{"compound": "CdHg₄S₂Se₃(100) surface", "space_group": "No. 44", "system": "6.4 Å thick film", "method": "HSE06", "electron affinity [eV]": 4.29}
{"compound": "AuBa₂Sb", "system": "(110) thin film, approximately 12 Å thick, indexed in the ordered unit cell, with As on the outermost Sb sites", "method": "MS0", "electron affinity [eV]": 2.23}
{"compound": "AlAsGa₂Se₃(010) surface", "space_group": "No. 8", "system": "5.8 Å thick film", "method": "HSE12", "remark": "doubtful: the cell's symmetry or starting geometry may have kept it from a lower structure", "electron affinity [eV]": 4.13}
{"compound": "ordered Mg₀.₅Cd₀.₅S(010) surface", "space_group": "No. 26", "system": "14.1 Å thick film", "method": "PBEsol", "electron affinity [eV]": 4.23}